DFT results

We ran hybrid DFT (HSE06) on a Mg3YCu3(0001) slab (space group No. 176) (film thickness 4.4 Å) and found that its average DOS within approximately ±0.2 eV of the Fermi level is 0.583 states/eV per atom.

We ran hybrid DFT (HSE06) on a substitutional As impurity at the Te site (site 4 of 8) in ordered Hg0.875Zn0.125Te (space group No. 6) (sublattice concentration 1/16) and found that its calculated HOMO-LUMO energy gap ΔE_HL is 0.000 eV.

We ran GAM on a substitutional Zn impurity at the Al site (12-fold site) in Pd5Al6 (space group No. 12) (sublattice concentration 1/30) (remark: doubtful: it includes the strain energy of another functional's geometry) and found that its substitution energy E_sub is 0.25 eV.

We ran DFT (r2SCAN) on Pb substituting for In (site 6 of 6) in In3P2Sb (space group Cm) (1 in 18) and found that its calculated HOMO-LUMO energy gap ΔE_HL is 0.000 eV.

We ran hybrid DFT (HSE06) on a neutral Ta vacancy in Ta4IrCo (space group No. 124) (supercell of 24 atoms) and found that its average DOS within approximately ±0.4 eV of the Fermi level is 0.626 states/eV per atom.

We ran hybrid DFT (HSE06) on Ti2Fe3Sb2 (space group No. 160) (remark: doubtful) and found that its effective mass of electrons is 0.95 m_0.

When a neutral Sn-on-S antisite (3-fold site) in a sheet of Sn2S3 (30-atom cell) is calculated with TASK (remark: doubtful), the calculated largest eigenvalue gap in the neighborhood of the Fermi level is 0.537 eV.

When W2Pt3Pd (space group No. 25) is calculated with PET-OMAD-S (machine-learned potential), the minimum optical phonon frequency ω_min at the Γ point (imaginary modes negative) is 74.57 cm-1.